When interstitial Ga near the interface of amorphous HfO2 on amorphous In3GaZn2O8 (0.6 Å into the amorphous In3GaZn2O8 from interface 2, bonded to 6 O at charge +3) is calculated with r2SCAN (remark: one site in one model; shallow levels aren't counted; includes a wider rearrangement of the stack), the stable charge across the gap of amorphous In3GaZn2O8 is 3 e. We ran HSE06 on Ga-on-Al substitutional defect near the amorphous Al2O3/amorphous In3GaZn2O8 heterointerface (d = 0.5 Å from interface 1 into a-Al2O3, local coordination 4 × O) (remark: one site in one model; shallow levels aren't counted) and found that its stable charge across the gap of amorphous In3GaZn2O8 is 0.00 e.